Simulation summary

F⁻ attack on SiH₂(OSiH₃)–OSiH₃ (molecular model of hydrogen silsesquioxane) in water with cleavage of the Si–O bond, with 3 extra explicit water molecules and 1 M etchant, via an associative route / DLPNO-CCSD(T)/CBS//B3LYP-D4 plus ωB97M-V/SMD solvation (remark: this method missed its lab check; the change with temperature is unreliable; rough, as its top isn't a saddle) / log10 of the Eyring rate per bond in s⁻¹ (80 °C, 1 mol/L of etchant): 0.7
the aqueous oxidation of the Si-Si bond of Si(OH)3-Si(SiH3)3 (a cluster model of silicon) by peracetic acid, 3 further explicit waters, etchant at 1 mol/L, multistep oxidation / PBE0-D3(BJ)/SMD//B3LYP-D4 (remark: this method missed its lab check; the change with temperature is unreliable) / log10 of the Eyring rate per bond in s⁻¹ (80 °C, 1 mol/L of etchant): 0.9
aqueous cleavage of the Si-H bond of Si-H on the dimer of a nine-atom cage cut from Si(100) and capped with H (a cluster model of silicon) by F⁻, with 3 extra explicit water molecules and 1 M etchant, via an associative route / PBE0-D3(BJ)/SMD//B3LYP-D4 (remark: this method missed its lab check; the change with temperature is unreliable) / log10 of the Eyring rate per bond in s⁻¹ (80 °C, 1 mol/L of etchant): -8.0
the aqueous cleavage of the Ge-Si bond of GeH(OH)2-SiH3 (a cluster model of SiGe) by acid hydrolysis with H3O⁺, 3 further explicit waters, etchant at 1 mol/L, dissociative path / r2SCAN-D4/SMD//B3LYP-D4 (remark: this method missed its lab check; the change with temperature is unreliable; probably too high, as the hydronium must stay beside the bond; ωB97M-V's barriers for Ge and SiGe are far above those from measured etch rates) / log10 of the Eyring rate per bond in s⁻¹ (80 °C, 1 mol/L of etchant): -16.4 / log10 of the Eyring rate per bond in s⁻¹ (160 °C, 1 mol/L of etchant): -12.7
Si–Ge bond cleavage in Si(GeH₃)₂(OH)-GeH₃ (a cluster model of SiGe) by aqueous F⁻ in the presence of NH₄⁺, extra explicit H2O: 3, etchant: 1 mol/L, preassociated, mechanism: associative / r2SCAN-D4/SMD//B3LYP-D4 (remark: this method missed its lab check; the change with temperature is unreliable; ωB97M-V's barriers for Ge and SiGe are far above those from measured etch rates) / log10 of the Eyring rate per bond in s⁻¹ (80 °C, 1 mol/L of preassociated etchant): 4.1
B–O bond cleavage in B(OH)₂-OSi(OH)₃ (a borosilicate glass cluster model) by H₃PO₄ in aqueous solution, without additional explicit water molecules, etchant 1 mol L⁻¹, associative route / PBE0-D3(BJ)/SMD//B3LYP-D4 (remark: this method missed its lab check; the change with temperature is unreliable) / log10 of the Eyring rate per bond in s⁻¹ (80 °C, 1 mol/L of etchant): 4.0 / log10 of the Eyring rate per bond in s⁻¹ (160 °C, 1 mol/L of etchant): 3.9
the aqueous oxidation of the Ge-Ge bond of Ge(OGeH3)3-GeH3 (a cluster model of germanium under its native oxide) by HO2⁻, 3 further explicit waters, etchant at 1 mol/L, multistep oxidation / PBE0-D3(BJ)/SMD//B3LYP-D4 (remark: this method missed its lab check; the change with temperature is unreliable; ωB97M-V's barriers for Ge and SiGe are far above those from measured etch rates) / log10 of the Eyring rate per bond in s⁻¹ (80 °C, 1 mol/L of etchant): 1.8
Si-N scission by HF with H₃PO₄ (aqueous, SiCN modeled as the cluster Si(CH₃)₂(NH₂)-NHSiH₃), extra explicit H2O: 3, etchant: 1 mol/L, preassociated, mechanism: associative / PBE0-D3(BJ)/SMD//B3LYP-D4 (remark: this method missed its lab check; the change with temperature is unreliable; ωB97M-V's Si-N barriers are far below those from measured etch rates) / log10 of the Eyring rate per bond in s⁻¹ (80 °C, 1 mol/L of preassociated etchant): 7.2 / log10 of the Eyring rate per bond in s⁻¹ (160 °C, 1 mol/L of preassociated etchant): 8.2